Task: estimate the r²SCAN, static, by perturbation theory result for B₂GeLi₂O₈Ti (space group #82).
Answer: powder average of the second-order non-linear coefficient d at zero frequency 4.00 pm/V and maximum static SHG coefficient for parallel polarizations 5.46 pm/V